Computed values

| Formula | Space group | Case | Functional | Remark | Result |
|---|---|---|---|---|---|
| Si | Ia-3 | Ru substituting for Si, 1 in 64 | rev-vdW-DF2 | doubtful: it includes the strain energy of another functional's geometry | substitution energy 0.41 eV |
| Ti12NiAl3 | P4/mmm | - | HSE06 hybrid DFT | - | density of states within about 0.4 eV of the Fermi level 0.839 states/eV per atom |